Calculated properties

| Crystal | Method | Remark | Neutral formation energy, Mo-rich, with N from N2 gas and H from H2 gas [eV] | Neutral formation energy, S-rich, with N from N2 gas and H from H2 gas [eV] |
|---|---|---|---|---|
| (NH2)_S in free-standing monolayer 2H-MoS2 | r2SCAN+rVV10 | a lower bound, as the guest's own compounds aren't counted; not checked against measurements | -0.12 | 1.27 |